When AuAgBr$_2$Cl$_2$ (space group P$\bar{1}$, no. 2) (-4.5% biaxial strain parallel to (001)) is calculated with rVV10, the energy difference ΔE with respect to the unstrained lattice is 8.993 meV atom⁻¹ and the mean in-plane stress (negative in compression) is -1.317 GPa.

When orthorhombic ruthenium diboride ([001], [100] shear strain component = +1.5%) is calculated with WC, the density of states within about 0.2 eV of the Fermi energy is 0.212 states/eV per atom.

When CuRhTe$_4$ (space group P2/m, no. 10) (under uniaxial strain of +1.6% in the [100] direction) is calculated with r²SCAN (remark: without LO-TO splitting), the maximum zone-center phonon frequency (no LO-TO splitting) is 228 cm-1.

We ran r²SCAN on Ba2Ca4P2SbAs (space group I4mm) and found that its lattice constant a is 7.261 angstrom, its unit cell dimension c is 14.21 angstrom, its density ρ is 3.074 g/cm3 and its average nearest-neighbor distance ⟨d$_{NN}$⟩ is 2.893 angstrom.